Calculated properties

| Compound | Symmetry | Case | Functional | Remark | ²⁷Al Fermi contact coupling A_iso [MHz] | Axial part b of the aluminum-27 hyperfine interaction (A∥ = A_iso + 2b) [MHz] |
|---|---|---|---|---|---|---|
| HfSiO4 | I41/amd | Al on Si's site, charge 0, spin 1/2, about Cs symmetry, nucleus: Al with 4 O at 1.70 to 1.82 Å, part of the defect, 1.82 Å from the atom with the most spin | PBEsol on HSE06 geometries | a lower, rearranged state exists; the isotropic part lacks core polarization | -18.5 | 0.76 |